Calculated properties

[r2SCAN+U] CsF₃Fe (C2/c): modulus of rigidity = 22 GPa, elastic modulus (E) = 59 GPa